First-principles data

C14 HfAl2 in P63/mmc, holes / HSE06 + SOC / Seebeck coefficient S at T = 900 K and doping concentration 1e+18 cm⁻³: -2 uV/K / Seebeck coefficient S at T = 900 K and doping concentration 1e+19 cm⁻³: -2 uV/K / Seebeck coefficient S at T = 900 K and doping concentration 1e+20 cm⁻³: 1 uV/K